DFT results

transition-state theory on rev-vdW-DF2//r2SCAN+rVV10 run on amorphous SiO2 with 4.1 OH per nm², H2O adsorbed on a full inhibitor layer of benzotriazole (bound by benzotriazole + OH* → C6H4N3* + H2O; 2.1 per nm²), 1.45 nm² cell (remark: r2SCAN+rVV10 missed its lab check on layers' densities and losses; one patch of a glass that a learned potential made; the slab has a lower form) finished: Arrhenius parameter E_a of molecular desorption at 250 °C = 0.54 eV, base-10 logarithm of the rate constant for desorption of the intact molecule in s⁻¹ at 150 °C = 10.2, base-10 logarithm of the rate constant for desorption of the intact molecule in s⁻¹ at 250 °C = 11.5, base-10 logarithm of the rate constant for desorption of the intact molecule in s⁻¹ at 350 °C = 12.3, base-10 logarithm of the rate constant for desorption of the intact molecule in s⁻¹ at 450 °C = 12.9
transition-state theory on optB88-vdW//r2SCAN+rVV10 run on bare Ru(0001) surface, methoxo(methyl)bis(methylcyclopentadienyl)hafnium adsorbed on a full inhibitor layer of aniline (bound by aniline → C6H6N* + ½ H2; 1.9 per nm²), 1.57 nm² periodic slab model (remark: not checked against measurements; with estimated vibrations) finished: Arrhenius parameter E_a of molecular desorption at 250 °C = 1.09 eV, base-10 logarithm of the rate constant for desorption of the intact molecule in s⁻¹ at 150 °C = 5.7, base-10 logarithm of the rate constant for desorption of the intact molecule in s⁻¹ at 250 °C = 8.2, base-10 logarithm of the rate constant for desorption of the intact molecule in s⁻¹ at 350 °C = 9.9
transition-state theory on r2SCAN+rVV10 run on bare W(110) surface, MoO2Cl2 adsorbed on a full inhibitor layer of acetic acid (bound by AcOH → C2H3O2* + ½ H2; 7.4 per nm²), 1.48 nm² periodic slab model (remark: not checked against measurements; the adsorbed precursor is ionized, so this holds only at about one per cell; with estimated vibrations) finished: Arrhenius parameter E_a of molecular desorption at 400 °C = 0.68 eV, lg(A/s⁻¹) for desorption of the undissociated molecule, T = 400 °C = 16.4, base-10 logarithm of the rate constant for desorption of the intact molecule in s⁻¹ at 250 °C = 9.8, base-10 logarithm of the rate constant for desorption of the intact molecule in s⁻¹ at 400 °C = 11.3, base-10 logarithm of the rate constant for desorption of the intact molecule in s⁻¹ at 550 °C = 12.2
transition-state theory on ωB97M-V//r2SCAN+rVV10 run on β-Si3N4(0001) with mixed OH/NH termination (6.0 and 6.0 groups per nm², respectively), tetrakis(dimethylamido)hafnium adsorbed on a full inhibitor layer of bis(dimethylamino)dimethylsilane (bound by SiMe2(NMe2)2 + H* → SiC4H12N* + C2H7N; 2.0 per nm²), less one molecule per cell,, 1.50 nm² periodic slab model (remark: not checked against measurements; the slab has a lower form; with estimated vibrations) finished: Arrhenius parameter E_a of molecular desorption at 250 °C = 1.08 eV, base-10 logarithm of the rate constant for desorption of the intact molecule in s⁻¹ at 150 °C = 6.2, base-10 logarithm of the rate constant for desorption of the intact molecule in s⁻¹ at 250 °C = 8.7, base-10 logarithm of the rate constant for desorption of the intact molecule in s⁻¹ at 350 °C = 10.3
transition-state theory on optB88-vdW//r2SCAN+rVV10 run on clean TiN(100), bis(cyclopentadienyl)ruthenium adsorbed on a full inhibitor layer of butanal (bound by butanal → C4H7O* + ½ H2; 5.6 per nm²), 1.78 nm² periodic slab model (remark: not checked against measurements; with estimated vibrations) finished: Arrhenius parameter E_a of molecular desorption at 250 °C = 0.66 eV, base-10 logarithm of the rate constant for desorption of the intact molecule in s⁻¹ at 150 °C = 8.4, base-10 logarithm of the rate constant for desorption of the intact molecule in s⁻¹ at 250 °C = 9.9, base-10 logarithm of the rate constant for desorption of the intact molecule in s⁻¹ at 350 °C = 10.9